compound	symmetry	system	method	remark	result
SrS	Pm-3m	at 3 GPa	r²SCAN	-	directionally averaged hole effective mass (harmonic mean) 0.431 mₑ
C20H8N2S4	P21/c	P = 1 GPa	HSE06+D3	-	longest H bond length in the first coordination shell 1.081 Å; relative volume variation -6.915 %
GaRuCl6	R-3	-	r²SCAN	-	largest local spin magnetic moment μ_spin 0.754 Bohr magnetons
CrCa2P3	P-1	(001) plane strained biaxially by -1%	r²SCAN+rVV10	-	mean density of states in a window of roughly ±0.4 eV centred on EF 0.390 states/eV per atom; total energy per atom referenced to zero strain 1.080 meV per atom; average in-plane stress (tensile positive) -0.880 GPa
ZrAgScSe4	Imma	-	vdW-DF-cx	doubtful: it includes the strain energy of another functional's geometry	ΔEf -1.2 eV/atom
ZrNi2In5	I4/mmm	-	rSCAN	-	calculated bandgap energy 0.0 eV
CuPTe3	Cmc21	-	LDA	-	mean density of states in a window of roughly ±0.2 eV centred on EF 0.189 states/eV per atom
BiAl2IrO8	Cmmm	fixed IrIn2BiO8 cell	PBEsol	-	mean density of states in a window of roughly ±0.4 eV centred on EF 0.344 states/eV per atom; near-EF spin polarization -4.75 %; largest local spin magnetic moment μ_spin 0.770 Bohr magnetons
In3Ni2Co	P-3m1	-	PET-OMat-S (machine-learned potential)	-	volume per atom 16 Å^3/atom
HfZrCo2B6	C2/m	-	PBEsol	without LO-TO splitting	highest Γ-point phonon frequency 822 cm⁻¹
Al8P5As3	Amm2	-	HSE06	-	bulk elastic modulus 85 GPa
MnCa2O3	Immm	+3.6% [010] uniaxial strain	HSE06	-	calculated bandgap energy 3.9 eV